Relaxed structures from a DFT study of these cases:
- MoCl5 adsorbed on a full inhibitor layer of 2,2,6,6-tetramethyl-3,5-heptanedione (enol) (bound by Hthd → C11H19O2* + ½ H2; 1.7 per nm²) on bare TiN(100)
- MoCl5 adsorbed on a full inhibitor layer of 2,2,6,6-tetramethyl-3,5-heptanedione (enol) (bound by Hthd → C11H19O2* + ½ H2; 1.7 per nm²), less one molecule per cell, on bare TiN(100)
- the reaction MoCl5 → MoCl4* + Cl* at a full inhibitor layer of 2,2,6,6-tetramethyl-3,5-heptanedione (enol) (bound by Hthd → C11H19O2* + ½ H2; 1.7 per nm²), less one molecule per cell, on bare TiN(100)

They can include metastable forms and reference structures, such as a clean host or a free molecule. Learned potentials proposed many of the starting structures, and made any amorphous part.

A slab (C33Cl5H57MoN80O6Ti80, net moment 0.9 μB), relaxed in r2SCAN+rVV10 with the first 80 atoms held:
262
Lattice="13.3585 0 0 0 13.3585 0 0 0 27.5" pbc="T T F"
N 0 0 6
N 6.679 0 6
Ti 4.676 0.668 6
Ti 11.355 0.668 6
N 2.672 1.336 6
N 9.351 1.336 6
Ti 0.668 2.004 6
Ti 7.347 2.004 6
N 5.343 2.672 6
N 12.023 2.672 6
Ti 3.34 3.34 6
Ti 10.019 3.34 6
N 1.336 4.008 6
N 8.015 4.008 6
Ti 6.011 4.676 6
Ti 12.691 4.676 6
N 4.008 5.343 6
N 10.687 5.343 6
Ti 2.004 6.011 6
Ti 8.683 6.011 6
N 0 6.679 6
N 6.679 6.679 6
Ti 4.676 7.347 6
Ti 11.355 7.347 6
N 2.672 8.015 6
N 9.351 8.015 6
Ti 0.668 8.683 6
Ti 7.347 8.683 6
N 5.343 9.351 6
N 12.023 9.351 6
Ti 3.34 10.019 6
Ti 10.019 10.019 6
N 1.336 10.687 6
N 8.015 10.687 6
Ti 6.011 11.355 6
Ti 12.691 11.355 6
N 4.008 12.023 6
N 10.687 12.023 6
Ti 2.004 12.691 6
Ti 8.683 12.691 6
Ti 0 0 8.112
Ti 6.679 0 8.112
N 4.676 0.668 8.112
N 11.355 0.668 8.112
Ti 2.672 1.336 8.112
Ti 9.351 1.336 8.112
N 0.668 2.004 8.112
N 7.347 2.004 8.112
Ti 5.343 2.672 8.112
Ti 12.023 2.672 8.112
N 3.34 3.34 8.112
N 10.019 3.34 8.112
Ti 1.336 4.008 8.112
Ti 8.015 4.008 8.112
N 6.011 4.676 8.112
N 12.691 4.676 8.112
Ti 4.008 5.343 8.112
Ti 10.687 5.343 8.112
N 2.004 6.011 8.112
N 8.683 6.011 8.112
Ti 0 6.679 8.112
Ti 6.679 6.679 8.112
N 4.676 7.347 8.112
N 11.355 7.347 8.112
Ti 2.672 8.015 8.112
Ti 9.351 8.015 8.112
N 0.668 8.683 8.112
N 7.347 8.683 8.112
Ti 5.343 9.351 8.112
Ti 12.023 9.351 8.112
N 3.34 10.019 8.112
N 10.019 10.019 8.112
Ti 1.336 10.687 8.112
Ti 8.015 10.687 8.112
N 6.011 11.355 8.112
N 12.691 11.355 8.112
Ti 4.008 12.023 8.112
Ti 10.687 12.023 8.112
N 2.004 12.691 8.112
N 8.683 12.691 8.112
Ti 4.706 0.676 10.225
Ti 11.378 0.69 10.224
N 2.671 1.342 10.232
Ti 0.636 2.002 10.232
Ti 7.317 2.005 10.24
Ti 3.361 3.326 10.238
N 1.335 4.002 10.247
Ti 6.03 4.664 10.239
Ti 12.677 4.668 10.245
N 4.004 5.337 10.241
Ti 1.978 6.016 10.214
Ti 4.697 7.328 10.201
Ti 11.362 7.342 10.243
N 2.669 8.012 10.232
Ti 0.633 8.675 10.205
Ti 7.356 8.664 10.203
N 5.347 9.353 10.228
Ti 3.336 10.017 10.215
Ti 10.046 9.996 10.209
N 1.337 10.685 10.226
N 8.024 10.686 10.231
Ti 6.02 11.372 10.206
Ti 12.697 11.36 10.218
N 4.006 12.028 10.222
N 10.683 12.028 10.239
Ti 1.99 12.711 10.198
Ti 8.663 12.709 10.233
N 6.681 0.002 10.267
N 13.357 0.001 10.251
N 9.348 1.341 10.252
N 5.341 2.676 10.282
N 12.014 2.677 10.286
Ti 10.019 3.348 10.254
N 8.018 4.007 10.275
N 10.681 5.346 10.272
Ti 8.676 6.024 10.345
N 6.686 6.671 10.269
N 13.352 6.673 10.265
N 9.357 8.011 10.259
N 12.026 9.353 10.264
Ti 2.671 1.343 12.225
Ti 1.321 4.012 12.244
Ti 4.001 5.329 12.228
Ti 2.677 8.022 12.211
Ti 5.325 9.355 12.21
Ti 1.352 10.689 12.212
Ti 8.008 10.708 12.212
Ti 4.018 12.006 12.197
Ti 10.698 12.021 12.224
N 4.649 0.647 12.311
N 11.338 0.644 12.322
Ti 9.34 1.318 12.253
N 0.679 2.012 12.341
N 7.345 1.989 12.329
N 10.018 3.327 12.339
N 5.981 4.687 12.336
N 12.708 4.664 12.345
N 2.027 6.01 12.335
N 4.63 7.36 12.285
N 11.362 7.369 12.295
N 0.701 8.703 12.291
N 7.331 8.717 12.266
N 10.034 10.064 12.277
N 6.007 11.33 12.318
N 12.7 11.355 12.313
N 2.022 12.671 12.272
N 3.321 3.342 12.372
Ti 7.969 3.985 12.388
Ti 10.758 5.322 12.374
N 8.683 6.018 12.383
Ti 0.04 6.712 12.422
Ti 6.657 6.728 12.441
Ti 9.35 8.057 12.394
Ti 12.056 9.364 12.443
N 3.342 10.019 12.385
N 8.696 12.677 12.372
Ti 0.011 13.348 12.391
Ti 6.669 13.343 12.447
Ti 5.312 2.63 12.484
Ti 12.011 2.61 12.478
H 2.714 0.242 14.165
O 0.112 0.013 14.298
O 0.14 6.833 14.355
O 12.197 9.35 14.391
O 6.537 13.256 14.398
O 11.844 2.315 14.544
O 5.279 2.479 14.477
Mo 8.528 6.283 14.544
H 9.43 1.958 14.692
Cl 9.256 8.546 14.72
Cl 7.867 3.969 14.785
H 1.605 4.858 14.79
Cl 10.826 5.51 14.756
Cl 6.286 7.189 14.788
H 5.413 10.952 14.798
H 2.702 11.437 14.849
H 10.25 10.895 14.985
H 0.952 11.262 14.978
H 8.009 11.386 15.034
H 11.794 11.772 15.046
H 13.331 4.242 15.144
H 9.744 0.264 15.171
C 2.787 0.533 15.214
H 5.362 4.866 15.154
H 2.63 1.608 15.32
H 3.656 4.444 15.352
C 0.432 0.325 15.498
C 9.499 1.263 15.535
C 1.85 11.582 15.516
H 3.792 0.293 15.552
C 0.899 4.608 15.59
C 0.026 6.946 15.614
C 11.01 11.306 15.65
C 11.859 1.812 15.705
C 5.44 2.3 15.725
C 12.23 9.155 15.651
C 6.302 13.306 15.651
C 4.594 4.628 15.882
C 5.368 11.024 15.889
H 8.519 1.237 16.011
C 1.738 13.063 15.974
C 7.819 11.402 16.111
H 1.328 3.806 16.191
H 2.616 6.718 16.236
H 4.373 11.36 16.181
C 5.904 1.107 16.304
C 13.003 1.165 16.253
H 10.097 3.909 16.271
C 12.806 8.041 16.252
H 5.527 10.025 16.303
H 10.55 12.074 16.257
H 1.986 10.904 16.359
C 6.446 11.983 16.411
C 10.558 1.789 16.521
H 4.469 5.49 16.533
C 0.632 5.835 16.466
H 7.898 10.382 16.49
C 11.603 10.226 16.551
H 8.592 12.009 16.577
C 5.006 3.411 16.694
H 13.29 11.553 16.884
H 2.947 2.708 16.961
C 1.942 6.402 17.035
Cl 8.582 6.354 16.976
H 9.831 8.981 17.034
C 10.16 3.165 17.052
H 7.005 4.197 17.155
H 13.116 1.148 17.327
H 12.058 5.228 17.266
H 12.764 8.004 17.329
H 5.857 1.064 17.38
H 9.18 3.099 17.53
C 10.567 9.616 17.515
C 12.666 10.874 17.451
C 1.982 13.205 17.475
H 11.047 13.253 17.544
C 3.827 2.938 17.559
C 13.066 5.436 17.622
H 2.451 5.642 17.63
C 6.141 3.78 17.663
H 1.74 7.263 17.675
H 2.981 12.833 17.715
H 1.937 0.89 17.787
C 10.632 0.876 17.752
H 10.875 3.502 17.804
H 13.301 10.13 17.935
C 6.294 12.117 17.925
H 10.051 10.43 18.032
H 4.082 2.056 18.15
H 0.102 4.537 18.105
H 1.261 12.638 18.063
H 9.623 0.751 18.154
H 12.17 11.452 18.235
H 5.303 12.478 18.209
H 6.461 2.919 18.255
H 3.559 3.737 18.254
H 11.066 9.012 18.276
H 7.043 12.791 18.348
H 5.775 4.541 18.356
H 13.002 6.215 18.383
H 6.433 11.136 18.384
H 11.235 1.333 18.54

A slab (C33Cl5H57MoN80O6Ti80, net moment 3 μB), relaxed in r2SCAN+rVV10 with the first 80 atoms held:
262
Lattice="13.3585 0 0 0 13.3585 0 0 0 27.5" pbc="T T F"
N 0 0 6
N 6.679 0 6
Ti 4.676 0.668 6
Ti 11.355 0.668 6
N 2.672 1.336 6
N 9.351 1.336 6
Ti 0.668 2.004 6
Ti 7.347 2.004 6
N 5.343 2.672 6
N 12.023 2.672 6
Ti 3.34 3.34 6
Ti 10.019 3.34 6
N 1.336 4.008 6
N 8.015 4.008 6
Ti 6.011 4.676 6
Ti 12.691 4.676 6
N 4.008 5.343 6
N 10.687 5.343 6
Ti 2.004 6.011 6
Ti 8.683 6.011 6
N 0 6.679 6
N 6.679 6.679 6
Ti 4.676 7.347 6
Ti 11.355 7.347 6
N 2.672 8.015 6
N 9.351 8.015 6
Ti 0.668 8.683 6
Ti 7.347 8.683 6
N 5.343 9.351 6
N 12.023 9.351 6
Ti 3.34 10.019 6
Ti 10.019 10.019 6
N 1.336 10.687 6
N 8.015 10.687 6
Ti 6.011 11.355 6
Ti 12.691 11.355 6
N 4.008 12.023 6
N 10.687 12.023 6
Ti 2.004 12.691 6
Ti 8.683 12.691 6
Ti 0 0 8.112
Ti 6.679 0 8.112
N 4.676 0.668 8.112
N 11.355 0.668 8.112
Ti 2.672 1.336 8.112
Ti 9.351 1.336 8.112
N 0.668 2.004 8.112
N 7.347 2.004 8.112
Ti 5.343 2.672 8.112
Ti 12.023 2.672 8.112
N 3.34 3.34 8.112
N 10.019 3.34 8.112
Ti 1.336 4.008 8.112
Ti 8.015 4.008 8.112
N 6.011 4.676 8.112
N 12.691 4.676 8.112
Ti 4.008 5.343 8.112
Ti 10.687 5.343 8.112
N 2.004 6.011 8.112
N 8.683 6.011 8.112
Ti 0 6.679 8.112
Ti 6.679 6.679 8.112
N 4.676 7.347 8.112
N 11.355 7.347 8.112
Ti 2.672 8.015 8.112
Ti 9.351 8.015 8.112
N 0.668 8.683 8.112
N 7.347 8.683 8.112
Ti 5.343 9.351 8.112
Ti 12.023 9.351 8.112
N 3.34 10.019 8.112
N 10.019 10.019 8.112
Ti 1.336 10.687 8.112
Ti 8.015 10.687 8.112
N 6.011 11.355 8.112
N 12.691 11.355 8.112
Ti 4.008 12.023 8.112
Ti 10.687 12.023 8.112
N 2.004 12.691 8.112
N 8.683 12.691 8.112
Ti 4.706 0.671 10.218
Ti 11.386 0.674 10.222
N 2.673 1.338 10.233
N 9.351 1.332 10.239
Ti 0.638 1.999 10.218
Ti 7.318 1.991 10.216
Ti 3.356 3.333 10.223
Ti 10.038 3.327 10.211
N 1.337 4.008 10.243
N 8.02 4.008 10.236
Ti 6.003 4.659 10.21
Ti 12.686 4.683 10.236
N 4.001 5.347 10.238
N 10.686 5.349 10.245
Ti 1.986 6.026 10.223
Ti 8.693 6.041 10.222
N 6.681 6.677 10.236
Ti 4.686 7.354 10.22
Ti 11.367 7.365 10.242
N 2.666 8.016 10.246
Ti 0.634 8.674 10.232
Ti 7.341 8.698 10.222
Ti 3.355 10.005 10.234
Ti 10.034 9.985 10.243
N 1.339 10.681 10.244
N 8.024 10.688 10.25
Ti 6.015 11.352 10.235
Ti 12.69 11.354 10.238
N 4.007 12.022 10.241
Ti 1.988 12.701 10.211
Ti 8.665 12.694 10.232
N 5.341 2.671 10.252
N 12.023 2.679 10.258
N 13.354 6.678 10.272
N 9.351 8.018 10.268
N 5.346 9.353 10.267
N 12.021 9.356 10.282
N 10.682 12.02 10.251
N 0.002 13.354 10.261
N 6.681 13.351 10.265
Ti 2.682 1.343 12.219
Ti 9.344 1.333 12.225
Ti 1.331 4.018 12.235
Ti 8.008 4.016 12.21
Ti 4.017 5.334 12.235
Ti 10.682 5.341 12.239
Ti 6.681 6.683 12.23
Ti 2.681 8.015 12.238
Ti 1.338 10.692 12.231
Ti 4.019 12.003 12.225
Ti 10.698 12.02 12.244
N 4.65 0.657 12.299
N 11.337 0.652 12.312
N 0.693 2.024 12.295
N 7.37 2.021 12.306
N 3.323 3.347 12.348
N 10.001 3.345 12.318
N 6.022 4.688 12.318
N 12.687 4.679 12.341
N 2.019 6.011 12.349
N 8.675 5.989 12.334
N 4.67 7.326 12.328
N 11.332 7.34 12.326
N 0.69 8.696 12.326
N 7.345 8.684 12.295
Ti 8.011 10.7 12.255
N 12.698 11.359 12.347
N 2.027 12.684 12.308
Ti 0.017 0.014 12.413
Ti 6.669 0.012 12.434
Ti 5.339 2.677 12.401
Ti 12.021 2.666 12.409
Ti 13.356 6.684 12.449
Ti 9.319 8.012 12.379
Ti 5.354 9.322 12.378
N 3.337 10.017 12.386
N 10.006 10.033 12.368
N 6.009 11.345 12.352
N 8.696 12.693 12.359
Ti 12.014 9.35 12.482
O 0.153 0.203 14.338
O 11.995 2.517 14.327
O 5.366 2.66 14.334
O 6.565 0.156 14.353
O 13.323 6.763 14.38
O 12.069 9.33 14.429
H 2.841 0.754 14.468
H 9.383 2.188 14.633
H 10.274 4.335 14.734
H 5.56 5.193 14.689
H 2.363 11.964 14.701
H 1.685 4.924 14.771
H 7.189 11.138 14.781
Cl 8.949 7.801 14.887
H 3.883 4.682 14.981
Cl 5.538 8.841 14.958
H 10.572 11.25 15.044
H 12.214 11.887 15.198
H 0.121 4.264 15.281
H 8.621 12.084 15.255
C 0.364 0.58 15.536
C 2.75 0.965 15.541
C 4.82 4.984 15.465
C 6.511 0.314 15.614
C 11.901 2.241 15.566
C 5.587 2.616 15.582
C 1.055 4.697 15.639
C 0 6.957 15.638
C 7.751 11.541 15.629
H 2.545 2.027 15.682
C 9.503 2.005 15.708
C 12.213 9.18 15.687
H 1.023 11.378 15.668
C 1.932 11.976 15.705
C 10.49 4.295 15.807
H 2.66 6.964 15.827
C 11.358 11.516 15.758
H 4.977 11.576 15.845
H 9.652 0.935 15.871
H 3.72 0.732 15.98
H 11.373 4.906 15.994
H 4.649 5.894 16.033
C 1.657 0.069 16.149
H 7.399 4.548 16.148
C 12.842 1.433 16.215
C 6.085 1.487 16.228
H 8.575 2.304 16.193
C 10.683 2.837 16.247
H 1.569 3.954 16.249
H 8.087 10.71 16.241
H 9.66 4.755 16.343
C 12.795 8.058 16.276
C 5.34 3.879 16.384
H 2.639 11.491 16.379
H 10.982 12.317 16.398
C 0.815 5.966 16.459
C 6.865 12.47 16.459
H 9.672 9.56 16.592
C 11.707 10.293 16.604
C 2.148 6.671 16.748
Mo 7.179 7.944 16.798
C 5.506 11.815 16.771
C 6.696 4.308 16.952
H 3.377 3.377 17.205
H 6.165 1.532 17.302
H 12.891 1.471 17.292
H 2.81 6.007 17.303
H 1.998 7.569 17.348
C 10.445 9.8 17.313
H 5.645 10.892 17.332
H 12.867 8.073 17.352
H 0.37 10.789 17.358
H 4.892 12.496 17.366
H 8.423 0.171 17.564
H 7.143 3.533 17.576
C 4.376 3.639 17.553
H 6.564 5.19 17.572
C 1.704 0.215 17.669
H 12.482 5.279 17.676
C 12.713 10.643 17.714
C 10.719 2.728 17.768
C 0.154 5.61 17.797
C 7.581 12.863 17.759
H 10.627 8.906 17.91
H 1.636 1.263 17.969
Cl 8.74 6.626 17.976
Cl 5.238 7.332 17.984
H 10.073 10.584 17.974
H 2.651 13.184 18.044
H 10.746 1.685 18.095
H 4.311 4.552 18.148
H 4.726 2.839 18.208
H 9.825 3.192 18.188
H 11.586 3.242 18.189
H 12.38 11.561 18.204
H 7.952 11.966 18.248
H 0.898 13.023 18.155
H 0.723 4.808 18.273
H 6.909 0 18.461
H 0.153 6.454 18.487
Cl 7.437 9.532 18.472
H 12.736 9.866 18.479

A slab (C33Cl5H57MoN80O6Ti80, net moment 0.9 μB), relaxed in r2SCAN+rVV10 with the first 80 atoms held:
262
Lattice="13.3585 0 0 0 13.3585 0 0 0 27.5" pbc="T T F"
N 0 0 6
N 6.679 0 6
Ti 4.676 0.668 6
Ti 11.355 0.668 6
N 2.672 1.336 6
N 9.351 1.336 6
Ti 0.668 2.004 6
Ti 7.347 2.004 6
N 5.343 2.672 6
N 12.023 2.672 6
Ti 3.34 3.34 6
Ti 10.019 3.34 6
N 1.336 4.008 6
N 8.015 4.008 6
Ti 6.011 4.676 6
Ti 12.691 4.676 6
N 4.008 5.343 6
N 10.687 5.343 6
Ti 2.004 6.011 6
Ti 8.683 6.011 6
N 0 6.679 6
N 6.679 6.679 6
Ti 4.676 7.347 6
Ti 11.355 7.347 6
N 2.672 8.015 6
N 9.351 8.015 6
Ti 0.668 8.683 6
Ti 7.347 8.683 6
N 5.343 9.351 6
N 12.023 9.351 6
Ti 3.34 10.019 6
Ti 10.019 10.019 6
N 1.336 10.687 6
N 8.015 10.687 6
Ti 6.011 11.355 6
Ti 12.691 11.355 6
N 4.008 12.023 6
N 10.687 12.023 6
Ti 2.004 12.691 6
Ti 8.683 12.691 6
Ti 0 0 8.112
Ti 6.679 0 8.112
N 4.676 0.668 8.112
N 11.355 0.668 8.112
Ti 2.672 1.336 8.112
Ti 9.351 1.336 8.112
N 0.668 2.004 8.112
N 7.347 2.004 8.112
Ti 5.343 2.672 8.112
Ti 12.023 2.672 8.112
N 3.34 3.34 8.112
N 10.019 3.34 8.112
Ti 1.336 4.008 8.112
Ti 8.015 4.008 8.112
N 6.011 4.676 8.112
N 12.691 4.676 8.112
Ti 4.008 5.343 8.112
Ti 10.687 5.343 8.112
N 2.004 6.011 8.112
N 8.683 6.011 8.112
Ti 0 6.679 8.112
Ti 6.679 6.679 8.112
N 4.676 7.347 8.112
N 11.355 7.347 8.112
Ti 2.672 8.015 8.112
Ti 9.351 8.015 8.112
N 0.668 8.683 8.112
N 7.347 8.683 8.112
Ti 5.343 9.351 8.112
Ti 12.023 9.351 8.112
N 3.34 10.019 8.112
N 10.019 10.019 8.112
Ti 1.336 10.687 8.112
Ti 8.015 10.687 8.112
N 6.011 11.355 8.112
N 12.691 11.355 8.112
Ti 4.008 12.023 8.112
Ti 10.687 12.023 8.112
N 2.004 12.691 8.112
N 8.683 12.691 8.112
Ti 4.706 0.676 10.225
Ti 11.378 0.69 10.224
N 2.672 1.342 10.232
Ti 0.636 2.002 10.232
Ti 7.317 2.005 10.24
Ti 3.361 3.327 10.238
N 1.335 4.002 10.247
Ti 6.03 4.663 10.238
Ti 12.677 4.668 10.245
N 4.005 5.337 10.24
Ti 1.978 6.016 10.214
Ti 4.696 7.328 10.2
Ti 11.362 7.342 10.244
N 2.669 8.012 10.232
Ti 0.633 8.675 10.205
Ti 7.356 8.663 10.202
N 5.347 9.353 10.228
Ti 3.336 10.017 10.215
Ti 10.046 9.996 10.209
N 1.337 10.685 10.226
N 8.024 10.686 10.231
Ti 6.02 11.372 10.206
Ti 12.697 11.361 10.218
N 4.006 12.028 10.222
N 10.683 12.028 10.239
Ti 1.99 12.711 10.198
Ti 8.663 12.709 10.233
N -0.001 0.001 10.251
N 6.682 0.002 10.267
N 9.348 1.341 10.252
N 5.341 2.675 10.282
N 12.014 2.677 10.286
Ti 10.019 3.348 10.254
N 8.018 4.007 10.275
N 10.681 5.346 10.272
Ti 8.675 6.026 10.345
N 6.686 6.671 10.268
N 13.352 6.673 10.265
N 9.357 8.01 10.259
N 12.026 9.352 10.264
Ti 2.671 1.342 12.225
Ti 1.321 4.012 12.243
Ti 4.002 5.329 12.228
Ti 2.677 8.022 12.211
Ti 5.325 9.355 12.21
Ti 1.352 10.689 12.213
Ti 8.009 10.708 12.211
Ti 4.018 12.006 12.197
Ti 10.698 12.021 12.225
N 4.65 0.646 12.312
N 11.338 0.644 12.322
Ti 9.339 1.318 12.253
N 0.679 2.011 12.341
N 7.346 1.989 12.33
N 10.018 3.328 12.34
N 5.982 4.687 12.336
N 12.708 4.664 12.345
N 2.027 6.009 12.334
N 4.629 7.36 12.285
N 11.362 7.369 12.295
N 0.701 8.703 12.292
N 7.331 8.716 12.267
N 10.034 10.064 12.278
N 6.007 11.33 12.317
N 12.7 11.355 12.313
N 2.023 12.672 12.272
N 3.321 3.342 12.372
Ti 7.968 3.986 12.387
Ti 10.759 5.321 12.375
N 8.683 6.019 12.383
Ti 0.04 6.712 12.422
Ti 6.656 6.728 12.438
Ti 9.349 8.057 12.395
Ti 12.056 9.364 12.443
N 3.342 10.019 12.385
N 8.697 12.677 12.372
Ti 0.011 13.348 12.391
Ti 6.669 13.342 12.448
Ti 5.313 2.63 12.484
Ti 12.012 2.61 12.479
H 2.716 0.24 14.168
O 0.112 0.01 14.298
O 0.141 6.831 14.355
O 12.198 9.349 14.392
O 6.539 13.251 14.399
O 11.842 2.314 14.544
O 5.281 2.478 14.478
Mo 8.53 6.283 14.546
H 9.429 1.956 14.692
Cl 9.251 8.548 14.721
Cl 7.87 3.969 14.786
H 1.606 4.855 14.788
Cl 10.827 5.512 14.757
Cl 6.286 7.186 14.787
H 5.462 10.938 14.776
H 2.694 11.438 14.844
H 10.252 10.889 14.985
H 0.947 11.255 14.992
H 13.332 4.241 15.144
H 8.042 11.405 15.067
H 11.791 11.774 15.052
H 9.741 0.262 15.174
C 2.787 0.531 15.218
H 5.366 4.863 15.157
H 2.63 1.605 15.323
H 3.659 4.446 15.356
C 0.432 0.323 15.498
C 9.497 1.263 15.536
C 1.849 11.58 15.52
H 3.791 0.29 15.558
C 0.9 4.606 15.589
C 0.029 6.945 15.614
C 11.858 1.81 15.705
C 5.441 2.297 15.726
C 12.232 9.154 15.652
C 11.008 11.302 15.653
C 6.299 13.301 15.651
C 4.598 4.626 15.886
C 5.388 11.007 15.865
H 8.517 1.238 16.013
C 1.736 13.062 15.976
H 4.383 11.332 16.132
C 7.829 11.415 16.139
H 1.329 3.804 16.19
H 2.622 6.714 16.23
C 5.902 1.103 16.304
C 13.001 1.162 16.252
H 10.099 3.907 16.269
C 12.811 8.04 16.252
H 5.549 10.011 16.283
H 10.542 12.066 16.261
H 1.996 10.905 16.363
C 6.443 11.979 16.412
C 10.557 1.788 16.521
H 4.476 5.489 16.538
C 0.637 5.834 16.465
H 7.912 10.395 16.517
C 11.604 10.223 16.553
H 8.585 12.03 16.625
C 5.008 3.408 16.696
H 13.288 11.553 16.887
H 2.947 2.711 16.962
C 1.948 6.4 17.03
Cl 8.582 6.352 16.977
H 9.834 8.974 17.036
C 10.163 3.165 17.051
H 7.01 4.188 17.158
H 13.113 1.145 17.327
H 12.063 5.234 17.271
H 12.77 8.003 17.33
H 5.852 1.059 17.38
H 9.184 3.101 17.533
C 10.571 9.609 17.518
C 12.667 10.872 17.453
C 1.978 13.206 17.477
H 11.041 13.251 17.544
C 3.828 2.936 17.56
C 13.073 5.437 17.624
H 2.457 5.64 17.625
C 6.145 3.772 17.665
H 1.749 7.262 17.669
H 2.975 12.832 17.72
H 1.934 0.891 17.788
C 10.631 0.876 17.753
H 10.88 3.503 17.8
H 13.303 10.128 17.936
C 6.257 12.107 17.923
H 10.055 10.422 18.037
H 4.08 2.052 18.149
H 0.107 4.536 18.103
H 1.254 12.64 18.065
H 9.622 0.756 18.157
H 12.17 11.448 18.237
H 5.259 12.463 18.186
H 6.462 2.91 18.256
H 3.563 3.734 18.258
H 11.071 9.005 18.277
H 5.781 4.534 18.359
H 13.016 6.215 18.387
H 6.392 11.126 18.382
H 6.993 12.784 18.364
H 11.238 1.331 18.539
